MgO(100) with each replaced O exchanged for 2 Cl, 5.7 per nm², starting from the bare surface, recoil ejection of MgCl from the surface, kick along the outward normal to the group MgCl as a whole with ligands that it shared with its neighbours, which has 5 Mg-Cl and 1 Cl-Mg bonds to the surface and whose Mg lies 1.42 Å below the highest atom, 1.41 nm² cell at 0 K by r²SCAN -> mean length of its Mg-Cl bonds to the surface (before the kick) 2.60 Å, length of its Cl-Mg bond to the surface (before the kick) 2.41 Å, Mg-Cl bond length within the group (before the kick) 2.42 Å, total Bader charge of the group (before the kick) 0.87 e, Bader charge of the kicked Mg (before the kick) 1.70 e, mean Bader charge of the Cl bonded to it (before the kick) -0.86 e